Calculations on SrCuZn2In (Imm2, No. 44) with DFT (LDA) yield a density of states within about 0.2 eV of the Fermi level of 0.537 states/eV per atom.
Calculations on YScAu2Ge2 (P3m1, No. 156) with MS-B86bl (remark: doubtful: the average over energy may be far from the value at the Fermi level itself, and can even change the other way) yield a density of states within about 0.2 eV of the Fermi level of 0.288 states/eV per atom.
With DFT (r2SCAN), we obtain for BaRhCoSb2 (I-4m2, No. 119) a density of states within about 0.2 eV of the Fermi level of 0.543 states/eV per atom, a spin polarisation near the Fermi level of 1.68 % and a largest spin moment on one atom of 1.637 μB.
Calculations on CaTi2Pt2 (I4/mmm, No. 139) (constrained to the CaZr2Pt2 lattice) with rVV10 yield a density of states within about 0.2 eV of the Fermi level of 0.775 states/eV per atom.
Calculations on TaMoIr2 (Pmmm, No. 47) with DFT (LDA) yield a density of states within about 0.2 eV of the Fermi level of 0.786 states/eV per atom and a mean Fermi velocity of 5.190 10⁵ m/s.
Calculations on RhPdZnAl (P4mm, No. 99) (P = 6 GPa) with HISS yield a density of states within about 0.2 eV of the Fermi level of 0.189 states/eV per atom and a mean Fermi velocity of 8.701 10⁵ m/s.
Calculations on Ti2TaZrN4 (I4/mmm, No. 139) with DFT (LDA) yield a density of states within about 0.2 eV of the Fermi level of 0.420 states/eV per atom.
With rSCAN, we obtain for niggliite (PtSn) a density of states within about 0.2 eV of the Fermi level of 0.354 states/eV per atom and a mean Fermi velocity of 10.07 10⁵ m/s.
Calculations on V4ReMo3 (Fmmm, No. 69) with hybrid DFT (HSE06) yield a density of states within about 0.2 eV of the Fermi level of 0.538 states/eV per atom.
Calculations on CuAl2 (Cmcm, No. 63) (constrained to the RhAl2 lattice) with DFT (PBEsol) yield a density of states within about 0.2 eV of the Fermi level of 0.373 states/eV per atom, a Drude plasma energy (mean over directions) of 9.740 eV and a resistivity times mean free path, ρλ (mean over directions) of 6.348 10⁻¹⁶ Ω m².
Calculations on Zr3PtCu2Zn3 (P-62m) with DFT (PBEsol) yield a density of states within about 0.2 eV of the Fermi level of 0.854 states/eV per atom.
Calculations on ordered PbGe0.5Sn0.5 (Pmm2, No. 25) with mBEEF yield a density of states within about 0.2 eV of the Fermi level of 0.239 states/eV per atom.
Calculations on Ba2RuRhGe2 (P-4m2) (+0.5% uniaxial strain along [100]) with hybrid DFT (HSE06) yield a density of states within about 0.2 eV of the Fermi level of 0.703 states/eV per atom, an energy relative to the unstrained cell of 0.245 meV/atom and a uniaxial stress, positive in tension of 0.550 GPa.
With r2SCAN+D3(BJ), we obtain for PbSiC (Imm2, No. 44) a density of states within about 0.2 eV of the Fermi level of 0.307 states/eV per atom.
With hybrid DFT (HSE06), we obtain for YTiPt (P4/nmm, No. 129) a density of states within about 0.2 eV of the Fermi level of 0.850 states/eV per atom, a shear modulus (Hill average) of 35.80 GPa, a Young's modulus (Hill average) of 97.14 GPa, an elastic constant C11 of 167.8 GPa, an elastic constant C12 of 83.29 GPa and an elastic constant C13 of 85.02 GPa.
With DFT (PBEsol), we obtain for ScPt2Cu (I4/mmm) a density of states within about 0.2 eV of the Fermi level of 0.343 states/eV per atom, a mean Fermi velocity of 6.150 10⁵ m/s, a shear modulus (Hill average) of 76.37 GPa, a Young's modulus (Hill average) of 201.9 GPa, an elastic constant C11 of 257.9 GPa and an elastic constant C12 of 152.0 GPa.